DFT results

crystal & space group & functional & N(EF) including spin-orbit coupling [per eV per atom] & E_coh (SOC) [eV per atom] \\
\hline
PtRhRuTi & Pmmm & r2SCAN & 0.83 & 5.95 \\